Task: estimate the SCAN result for neutral antisite Pd on the Ir sublattice in Ti$_3$Ir$_2$Pd (P4/mmm, no. 123) (24-atom cell).
Answer: electronic DOS in a window of about ±0.4 eV centered on the Fermi energy 0.957 states/eV per atom

Task: estimate the optB86b-vdW result for BeGeN2 (Pna21) (remark: doubtful: it includes the strain energy of another functional's geometry).
Answer: ΔE$_f$ -0.74 eV per atom

Task: estimate the PBEsol result for a Sr-for-K substitution (site 2 of 2) in K$_2$InBiCl$_6$ (R3, no. 146) (1 in 8) (remark: doubtful).
Answer: energy of substitution -0.33 eV

Task: estimate the r2SCAN result for neutral antisite Sb on the Ga sublattice (site 2 of 3) in Ga$_5$As$_4$Sb (I$\bar{4}$m2, no. 119) (30-atom cell).
Answer: mean radial displacement of the defect's first coordination shell (positive outward) 0.279 angstrom and maximum atomic displacement in the host lattice 0.279 angstrom

Q: What does HSE06 give for the PdNi$_3$B$_2$(110) surface (Fmm2, no. 42) (5.6 Å film)?
A: The calculated VBM–CBM gap is 0.00 eV.

Q: What does r2SCAN+SOC give for the (101) surface of TiNb4Ge3 (I4/mcm) (11.2 Å film)?
A: The electronic DOS in a window of about ±0.2 eV centered on the Fermi energy is 0.624 states/eV per atom.

Task: estimate the HSE06 result for an Al-for-Pt substitution in Y$_5$Pt$_2$Ag (Fmmm, no. 69) (1 in 8).
Answer: electronic DOS in a window of about ±0.4 eV centered on the Fermi energy 0.840 states/eV per atom

Task: estimate the r2SCAN+D3(BJ)-ATM result for neutral antisite Au on the La sublattice in La$_2$Au$_6$Al (P$\bar{3}$m1, no. 164) (27-atom cell).
Answer: electronic DOS in a window of about ±0.4 eV centered on the Fermi energy 0.358 states/eV per atom